formula & case & functional & remark & result \\
\hline
Cl in place of one Si atom 5.1 Å below the Si-terminated C49-TiSi2(021) surface & axes a < c < b & rev-vdW-DF2 & the real surface would probably be partly covered by its own adatoms & perpendicular height of chlorine measured from the outermost atoms of the clean surface -4.99 Å; distance of Cl from the ideal lattice position 0.10 Å; distance between Cl and the closest Ti atom 2.61 Å; distance between Cl and the closest Si atom 2.69 Å; Bader net atomic charge Q(Cl) -0.74 e; max. host atom displacement 0.24 Å \\
substitutional Cl at a top-layer Si site of the Si-terminated tetragonal MoSi$_{2}$(112) surface & Cl moves off-site on relaxation & rev-vdW-DF2 & - & perpendicular height of chlorine measured from the outermost atoms of the clean surface 1.04 Å; distance of Cl from the ideal lattice position 1.54 Å; distance between Cl and the closest Mo atom 2.42 Å; Bader net atomic charge Q(Cl) -0.57 e; max. host atom displacement 0.17 Å \\
Cl substituting for one Al atom at a depth of 5.8 Å in Al-terminated RuAl(100) & - & rev-vdW-DF2 & - & perpendicular height of chlorine measured from the outermost atoms of the clean surface -5.43 Å; distance of Cl from the ideal lattice position 0.37 Å; distance between Cl and the closest Ru atom 2.35 Å; distance between Cl and the closest Al atom 2.76 Å; Bader net atomic charge Q(Cl) -0.45 e; max. host atom displacement 0.15 Å \\
Cu(110) slab with a single Cl-for-Cu substitution at 2.5 Å depth & - & rev-vdW-DF2 & - & perpendicular height of chlorine measured from the outermost atoms of the clean surface -2.63 Å; distance of Cl from the ideal lattice position 0.15 Å; distance between Cl and the closest Cu atom 2.47 Å; Bader net atomic charge Q(Cl) -0.55 e; max. host atom displacement 0.17 Å \\